## GaAuBi2 (space group R3m), at 6 GPa
PET-MAD-S 1.6 (machine-learned potential) results
volume: 28.8 Å³/atom

## V3Re5 (space group P4/mmm)
OFR2 results
volume: 13.9 Å³/atom

## ScHf4Ti (space group Amm2)
r2SCAN meta-GGA results
volume: 21.7 Å³/atom

## Zr6Al2GaC3 (space group C2/m)
DFT (PBEsol) results
longitudinal speed of sound in a polycrystal: 6.282 km/s
transverse speed of sound in a polycrystal: 3.606 km/s
elastic Debye temperature: 465.9 K

## RbCaSbI6 (space group P312), +1.5% isotropic strain within the (0001) plane
HSE06 hybrid DFT results
lattice constant a: 8.084 Å
lattice constant c: 7.971 Å
density: 3.713 g/cm³
mean distance to the nearest neighbour: 3.130 Å
shortest distance from Rb to its first shell of neighbours: 3.751 Å
longest distance from Rb to its first shell of neighbours: 3.751 Å

## Al4NSb3 (space group I-42m), +4.5% uniaxial strain along [110]
DFT-LDA results
lowest optical phonon at the zone centre (negative if imaginary): 82.33 cm⁻¹

## Cs2SI3ClBr2 (space group Fmm2)
PET-MAD-S 1.6 (machine-learned potential) results
volume: 38.0 Å³/atom

## ordered In0.4Ga0.6As0.2Sb0.8 (space group R3m)
DFT-LDA results
volume: 28.9 Å³/atom

## CaTlN (space group P4/nmm)
r²SCAN+D3(BJ) results
remark: doubtful: it includes the strain energy of another functional's geometry
formation energy: -0.55 eV/atom

## ordered Cs0.25Rb0.25Li0.5I (space group Imm2), -1% isotropic strain within the (100) plane
r2SCAN meta-GGA results
energy relative to the unstrained cell: 0.613 meV/atom
mean in-plane stress, positive in tension: -0.237 GPa

## Mg2Hg4Se5S (space group Cm), -0.75% isotropic strain within the (100) plane
HSE06 hybrid DFT results
calculated band gap: 1.16 eV

## BaLuO6I (space group P312)
BLYP results
formation energy: -1.92 eV/atom

## HfRh2Ga (space group I4/mmm)
WC results
density of states within about 0.2 eV of the Fermi level: 0.267 states/eV per atom
mean Fermi velocity: 7.025 10⁵ m/s

## AlB2-type MgB2, [11-20] axis strained uniaxially by -3%
HSE06 hybrid DFT results
density of states within about 0.2 eV of the Fermi level: 0.181 states/eV per atom
mean Fermi velocity: 9.609 10⁵ m/s
uniaxial stress, positive in tension: -13.10 GPa

## SrCaLa2Cu (space group P4/mmm)
DFT (PBEsol) results
elastic constant C33: 49.21 GPa
elastic constant C44: 12.77 GPa
Poisson's ratio (Hill average): 0.329
longitudinal speed of sound in a polycrystal: 3.212 km/s
transverse speed of sound in a polycrystal: 1.623 km/s
elastic Debye temperature: 162.9 K

## Cd2STe (space group Pmn21), at 1.5 GPa
DFT (PBEsol) results
calculated smallest direct gap: 0.394 eV

## GaAl2BP4 (space group Pmm2), at 4.5 GPa
PBEsol on HSE06 bands+SOC results
hole mobility at 300 K (mean over directions): 318.2 cm²/(V s)

## Mo2Ru3Ir2Rh (space group Amm2)
r2SCAN meta-GGA results
density of states within about 0.2 eV of the Fermi level: 0.495 states/eV per atom

## ZrV2S4Se2 (space group P-3m1), -1.5% isotropic strain within the (0001) plane
rVV10 results
net magnetic moment: 0.22 μB/atom

## Zr2PdSb3 (space group P-4m2)
r2SCAN meta-GGA results
formation energy: -0.67 eV/atom

## KInO2 (space group P63/mmc), +2% biaxial strain in the (11-20) plane
N12 results
energy relative to the unstrained cell: 6.039 meV/atom
mean in-plane stress, positive in tension: 3.450 GPa

## CaZn3S2Se2 (space group Amm2)
r2SCAN meta-GGA results
formation energy: -1.15 eV/atom

## BeAg2GeTe4 (space group I-42m)
r2SCAN meta-GGA results
density of states within about 0.4 eV of the Fermi level: 0.248 states/eV per atom
highest zone-centre vibration of the computed cell: 435.5 cm⁻¹

## HfRuTe (space group F-43m)
WC results
volume: 20.5 Å³/atom